| Formula | Space group | System | Theory | Remark | Result | expt. |
|---|---|---|---|---|---|---|
| reaction Ti(C2H5)CpCl2* → TiCpCl2* + C2H5* on Al-terminated Al3Ti(110) | - | - | harmonic transition-state theory on r2SCAN+rVV10//rev-vdW-DF2 | the same calculation in rev-vdW-DF2 missed its lab check on barriers; a bond is so stretched that an adsorbate may be little more than its pieces; may include the slab's own magnetism; the barrier may be far too high, as the path may not begin at the reactant's lowest pose | 200 °C forward rate constant, log10(k/s⁻¹) 4.4; 300 °C forward rate constant, log10(k/s⁻¹) 5.9; 400 °C forward rate constant, log10(k/s⁻¹) 6.9 | - |
| Ru(30-34) surface | P6$_{3}$/mmc | unreconstructed, terrace ending in a close pair of planes, vicinal to (10-11), second lowest-energy edge termination in PBEsol, whose least coordinated atom is Ru with 7 neighbours | DFT-PBEsol | not checked against measurements | work function Φ 4.9 eV | Ru (hcp, P63/mmc): work function = 4.52 eV (photoelectric) |